amorphous In-Ga-Zn oxide (In:Ga:Zn = 5:1:3), O atom (neighbours Ga at 1.81 Å (which has 4 O), In at 2.10 Å (6 O), In at 2.27 Å (5 O); 3.37 Å from the defect) at an O vacancy (charge 0; the missing O was bonded to 4 In; nearest metals In at 1.8 Å, In at 1.9 Å, In at 1.9 Å, In at 3.6 Å and In at 3.7 Å) | r2SCAN ΔSCF (remark: not checked against measurements; a learned potential made the glass) | E_B(O 1s) − ⟨E_B(O 1s, defect-free film)⟩ -0.41 eV
α-Al2O3 in R-3c, La on Al's site next to La on Al's site, charge 0, atom: O with 4 Al at 1.89 to 2.12 Å and 1 La at 2.85 Å, 2.8 Å from the defect | HSE06 ΔSCF on r2SCAN geometries (remark: such values missed their lab check) | ΔE_B(O 1s) relative to the perfect crystal 0.29 eV
fluorinated monoclinic HfO2(-111) surface (18.3 F/nm²), O atom (bonded to C) of intact adsorbed CoCp(CO)2, coverage = 0.76/nm2 | r2SCAN ΔSCF on r2SCAN+rVV10 geometries (remark: not checked against measurements; the surface is metastable, as it has a lower form; a bond of the surface opens) | core-level O 1s binding-energy shift (relative to O bonded to C in gaseous CoCp(CO)2) 0.38 eV | initial-state part of the O 1s shift (relative to O bonded to C in gaseous CoCp(CO)2) 1.16 eV | final-state (screening) part of the O 1s shift (relative to O bonded to C in gaseous CoCp(CO)2) -0.78 eV
a-Al2O3/a-In3GaZn2O8 stack, O atom (bonded to 1 H at 1.00 Å and 2 In at 2.13 to 2.23 Å; bonded to the added H; 2.2 Å into the amorphous In3GaZn2O8 from the interface) at C on O's site with added H (charge +5; 0.7 Å into the amorphous In3GaZn2O8 from the interface) in a stack | PBEsol ΔSCF on HSE06 geometries (remark: atoms' shifts narrowly missed their lab check; one small model of the interface; includes a wider rearrangement of the stack; an unsure alignment; atoms move off their sites) | core-level shift (CLS) of O 1s from its mean binding energy inside the pristine (defect-free) amorphous In3GaZn2O8 0.89 eV | initial-state part of ΔE_B(O 1s) w.r.t. the mean E_B of interior sites in amorphous In3GaZn2O8 with the defect absent 0.30 eV | final-state term in ΔE_B(O 1s), taking the interior mean of the defect-free amorphous In3GaZn2O8 as zero 0.59 eV